crystal	symmetry	method	remark	result
Ga2Cu2TeS3	C2, monoclinic	r²SCAN with HSE06 band edges	-	p-type doping limit above the VBM -0.09 eV; n-type pinning energy below the conduction band minimum 0.61 eV
BaCl2·H2O	Pnma, orthorhombic	r²SCAN with HSE06 band edges	only lower bounds	p-type doping limit above the VBM 0.84 eV
In2Se3	Imm2, orthorhombic	r²SCAN+rVV10 with HSE06 band edges	-	p-type doping limit above the VBM -0.05 eV; n-type pinning energy below the conduction band minimum -0.60 eV
InZn3CuS5	P1, triclinic	r²SCAN with HSE06 band edges	-	p-type doping limit above the VBM 0.51 eV; n-type pinning energy below the conduction band minimum 0.63 eV
LiCl·H2O	Cmcm, orthorhombic	r²SCAN with HSE06 band edges	only lower bounds	p-type doping limit above the VBM 0.98 eV; n-type pinning energy below the conduction band minimum 2.80 eV
GaIn2Cu3Se6	C2, monoclinic	r²SCAN with HSE06 band edges	-	p-type doping limit above the VBM -0.18 eV; n-type pinning energy below the conduction band minimum 0.00 eV
CuAu-ordered GaInP2	P-4m2, tetragonal	r²SCAN with HSE06 band edges	-	p-type doping limit above the VBM -0.48 eV; n-type pinning energy below the conduction band minimum -0.39 eV
InAuZr	F-43m, cubic	r²SCAN with HSE06 band edges	-	p-type doping limit above the VBM -0.24 eV; n-type pinning energy below the conduction band minimum -0.75 eV
6H-SiC	-	r²SCAN with HSE06 band edges	-	p-type doping limit above the VBM -0.66 eV; n-type pinning energy below the conduction band minimum -1.55 eV
Al2Ga3P3S3	Pmm2, orthorhombic	r²SCAN with HSE06 band edges	-	p-type doping limit above the VBM 0.46 eV; n-type pinning energy below the conduction band minimum 0.06 eV
SrCa3Hf4O12	Pm	r²SCAN with HSE06 band edges	-	p-type doping limit above the VBM 1.36 eV; n-type pinning energy below the conduction band minimum 0.45 eV
K3B6O10Br	R3m, rhombohedral	r²SCAN with HSE06 band edges	only lower bounds	p-type doping limit above the VBM 0.63 eV